Computed values

- surface reaction SiCl_ads + H_ads → HCl_ads + Si_ads on Mo(321): harmonic transition-state theory on optB88-vdW//rev-vdW-DF2 (remark: the same calculation in rev-vdW-DF2 missed its lab check on barriers; the barrier may be far too high, as the path may not begin at the reactant's lowest pose; probably too high; only an estimate, as no saddle converged) log10 of the forward reaction rate per site in s⁻¹ at unit coverages and 200 °C -3.3, log10 of the forward reaction rate per site in s⁻¹ at unit coverages and 300 °C -0.1, log10 of the forward reaction rate per site in s⁻¹ at unit coverages and 400 °C 2.1, log₁₀(k_−1/s⁻¹), reverse step, per site with θ = 1 for each reacting adsorbate, T = 300 °C 12.0
- reaction Ru(C2H5)Cp(CO)2* + O* → Ru(C2H5)Cp(CO)* + CO2* on Ru(10-15): harmonic transition-state theory on rev-vdW-DF2 (remark: this method missed its lab check on barriers; a lower path, on which other bonds change too, may exist; a much lower path may exist) log10 of the forward reaction rate per site in s⁻¹ at unit coverages and 200 °C -10.2, log10 of the forward reaction rate per site in s⁻¹ at unit coverages and 300 °C -6.1, log10 of the forward reaction rate per site in s⁻¹ at unit coverages and 400 °C -3.2, log₁₀(k_−1/s⁻¹), reverse step, per site with θ = 1 for each reacting adsorbate, T = 300 °C -13.7